Computed values

| Crystal | Space group | System | Theory | Result |
|---|---|---|---|---|
| Eu2MgSi2O7 | P-421m | Y substituting for Eu, 1 in 8 | SevenNet-l3i5 (machine-learned potential) | substitution energy 0.53 eV |
| Pd5Cu4 | I4/mmm | (110) surface, 5.7 Å film | DFT (r2SCAN) | work function 4.99 eV |